## Al1 Ga2 Ni3(110) surface (space group P4/mmm), 6.1 Å slab
hybrid DFT (HSE06) results
remark: doubtful: it includes the strain energy of another functional's geometry
surface energy: 1.4 J/m²

## Co2 Ni3(001) surface (space group I4/mmm), 17.5 Å slab
PET-OMat-S (machine-learned potential) results
surface energy: 2.3 J/m²